Formula	Case	Method	Remark	⁶⁹Ga isotropic hyperfine coupling [MHz]	Dipolar hyperfine coupling T(⁶⁹Ga) (A∥ = A_iso + 2T) [MHz]
gallium mononitride	Ta substitutional on Ga, charge +1, spin 1/2, about Cs symmetry, nucleus: Ga with 4 N at 1.92 to 1.96 Å, 3.27 Å from the atom with the most spin, mean of 2 alike	DD-PBE0 on HSE06 geometries	the isotropic part lacks core polarization	143	5.32